Simulation summary

Ba2AuAlO4 [#123] by MACE-MPA-0 (machine-learned potential) -> elastic stiffness c44 31.93 GPa, Voigt-Reuss-Hill Poisson ratio ν_VRH 0.306, longitudinal sound velocity v_l (polycrystalline) 4.533 km s⁻¹, polycrystalline transverse sound velocity 2.399 km s⁻¹, elastic Debye temperature θ_D 315.1 K
VRuCoSi3 [R3m], at 3 GPa by DFT (r2SCAN) -> frequency of the lowest Γ-point optical mode (negative values denote imaginary frequencies) 160.9 1/cm
Na2MgCl4 [#65] by HSE06+BSE -> electron–hole binding energy of the lowest direct excitonic state 0.941 eV, energy of the lowest optically active exciton 5.732 eV, index of refraction n at a wavelength of 589 nm accounting for electron-hole attraction 1.750; vs observed: Na2MgCl4 (Pbam): refractive index = 1.579 (at 589 nm, least principal value)
ordered Mg0.25Cd0.25Hg0.5Se [#156] by PET-OMAD-S+D3(BJ) (machine-learned potential) -> Hill-averaged shear modulus G_H 11.08 GPa, E_Hill 31.09 GPa, elastic stiffness c11 69.31 GPa, elastic stiffness c12 50.73 GPa, elastic stiffness c13 40.11 GPa, elastic stiffness c33 80.00 GPa
TaTiSi [I4/mmm] by rev-vdW-DF2 -> E_f -0.56 eV per atom
Ag2ZnSiS2Te2 [C2] by DFT (PBEsol) -> elastic Debye temperature θ_D 209.6 K
SrTiF6 [#148] by DFT (PBEsol) (remark: without LO-TO splitting) -> ω_max(Γ) 631 1/cm
Mg4HgSe2Te3 [Imm2], on the lattice of Mg4MnSe2Te3 by MACE-MPA-0 (machine-learned potential) (remark: without LO-TO splitting) -> ω_max(Γ) 283 1/cm
Cs2Te [#62] by DFT (PBEsol) -> mean electronic dielectric constant ε_∞ 4.321, zero-frequency electronic refractive index (directional average) 2.079
KRbHgTe [#216] by DFT (PBEsol) -> low-frequency dielectric constant 14.5
CaLaAgGa [#216] by rSCAN (remark: doubtful: it includes the strain energy of another functional's geometry) -> E_f -0.46 eV per atom
ordered Mg0.5Cd0.5Te [#115], under biaxial strain of -1.5% in the (001) plane by DFT-LDA -> strain energy E_s 1.884 meV per atom, average in-plane stress (tensile positive) -0.628 GPa
ordered Sn0.5Ge0.3Si0.2 [#8] by PET-MAD-S 1.6 (machine-learned potential) (remark: without LO-TO splitting) -> ω_max(Γ) 350 1/cm
Ni5SbTe2 [I4/mmm], at 2 GPa by r²SCAN+rVV10 -> length of lattice vector a 3.740 Å, lattice parameter c 18.65 Å, density ρ 8.534 g/cc, average nearest-neighbor distance 2.499 Å, shortest center-to-vertex distance in the Sb coordination polyhedron 2.562 Å, longest Sb bond length in the first coordination shell 2.645 Å
BaCdAl [#139], with the lattice vectors of BaMgAl by hybrid DFT (HSE06) (remark: without LO-TO splitting) -> ω_max(Γ) 211 1/cm
SiF4 [#217], at 6 gigapascals by PET-MAD-S 1.6+D3(BJ) (machine-learned potential) -> frequency of the lowest Γ-point optical mode (negative values denote imaginary frequencies) 206.0 1/cm
AlAsO4 [#4] by PBEsol+D3(BJ) (remark: doubtful: it includes the strain energy of another functional's geometry) -> E_f -1.98 eV per atom; vs observed: AlAsO4 (P3121): formation enthalpy = -1431.1 kJ/mol (298.15 K)
K2AuAgS2 [#12] by r²SCAN+D3(BJ) -> CBM effective mass 0.43 m_e
AlB2-type TaB2 [P6/mmm] by DFT (r2SCAN) (remark: without LO-TO splitting) -> ω_max(Γ) 810 1/cm
Sc2PdAl6 [#164] by PET-MAD-S 1.6 (machine-learned potential) -> E_f -0.53 eV per atom
Mg2CdZnTe4 [Pmm2] by PBEsol+U -> atomic volume 32.0 Å3/atom
ordered BeBr1.5I0.5 [#8] by HSE06+D3 -> theoretical E_gap 6.11 eV
Cd2SnSiN4 [I-4] by DFT (PBEsol) -> CBM effective mass 0.13 m_e
stannite-type CuMn2InSe4 [I-42m], -2.25% biaxial strain in the (001) plane by SevenNet-0 (machine-learned potential) -> strain energy E_s 3.134 meV per atom, average in-plane stress (tensile positive) -0.915 GPa
CaScAu2Pb2 [#164] by hybrid DFT (HSE06) -> theoretical E_gap 0.00 eV
Ba2GaVO6 [#225] by DFT (r2SCAN) (remark: without LO-TO splitting) -> ω_max(Γ) 723 1/cm
ordered Sr0.75Ca0.25O [#221], -1% axial strain in the [001] direction by DFT (PBEsol) -> theoretical lowest direct bandgap 3.100 eV
Cu2CdSnS2TeSe [#1] by DFT (PBEsol) -> atomic volume 23.5 Å3/atom
L12 HfIr3, +0.75% shear deformation between [001] and [110] by DFT (r2SCAN) -> frequency of the lowest Γ-point optical mode (negative values denote imaginary frequencies) 130.3 1/cm
NbMo2In9 [#69] by r²SCAN+D3(BJ)-ATM -> E_f 0.13 eV per atom
BaCoIrO6 [#149] by DFT (r2SCAN) -> density ρ 6.388 g/cc, average nearest-neighbor distance 1.952 Å, length of lattice vector a 5.082 Å, lattice parameter c 5.630 Å, mean Ir–neighbor distance (6 nearest neighbors) 1.909 Å, mean Co–neighbor distance (6 nearest neighbors) 1.854 Å
LaAuN [#129] by DFT (PBEsol) -> (ρλ)_ab 25.19 10⁻¹⁶ Ω m², c-axis resistivity scaling figure of merit (ρ_0λ) 11.01 10⁻¹⁶ Ω m², Voigt-Reuss-Hill Poisson ratio ν_VRH 0.302, longitudinal sound velocity v_l (polycrystalline) 4.306 km s⁻¹, polycrystalline transverse sound velocity 2.294 km s⁻¹, elastic Debye temperature θ_D 292.7 K